A surface Hf atom (bonded to 6 O, and to F of the adsorbate; 1.0 Å below the adsorbate-free surface's top heavy atom; Hf-O 2.00 to 2.36 Å, Hf-adsorbate F 1.97 Å) beside reacted NF3 (split into NO (with O from the slab, on O) and 3 × F (on Hf)) on hydroxylated (001) surface of monoclinic HfO₂ with 7.6 bridging OH groups per nm² (at a coverage of 0.95/nm²) was studied in HSE06 ΔSCF on r²SCAN+rVV10 geometries (remark: its lab check passed, but had no case like this; its calibration, in a metal, may not carry over; other products may be lower; less sure for a transition metal in a compound), where its core-level Hf 4f7/2 binding energy (from the vacuum level of the adsorbate-free surface, calibrated to one measured line) equals 21.27 eV.